Calculated properties

- Rb2Th2S5 (No. 64), at 600 kelvin: r²SCAN+rVV10 lattice thermal conductivity κL 0.92 W/m-K, monoisotopic lattice thermal conductivity 0.92 W/m-K, lattice thermal conductivity at a grain size of 100 nm 0.80 W/m-K, lattice thermal diffusivity 0.62 mm²/s, volumetric heat capacity at constant volume 1.49 MJ/(m³ K), heat-capacity-weighted phonon–phonon linewidth in per cent of frequency 7.6
- LiYbF4 (I41/a): r2SCAN meta-GGA net magnetic moment μ 0.17 μB per atom